Within SevenNet-l3i5 (machine-learned potential), Hf3NbS8 (#121) is found to have a wavenumber of the lowest-lying optical phonon at the Brillouin zone centre (negative if imaginary) of 17.79 cm⁻¹.